Simulation summary

With transition-state theory on r²SCAN+rVV10, we obtain for the reaction O-H* + Hf(OiPr)4 → O-Hf(OiPr)3* + iPrOH (Hf(OiPr)4 = tetraisopropoxohafnium) at a full inhibitor layer of bis(dimethylamino)dimethylsilane (bound by SiMe2(NMe2)2 + H* → SiC4H12N* + C2H7N; 1.7 per nm²), less one molecule per cell, on amorphous HfO2 surface bearing 6.7 OH groups per nm² (1.19 nm² cell, gas at 10 Pa) (remark: not checked against measurements; crowded by its periodic images; one patch of a glass that a learned potential made; with estimated vibrations) an Arrhenius activation energy of the surface reaction starting from the adsorbed state at 250 °C of 0.31 eV, a log10 A (s⁻¹), reaction from the adsorbed state, 250 °C of 13.1 and a log10 of the forward rate constant from the adsorbed state (s⁻¹) at 250 °C of 10.1.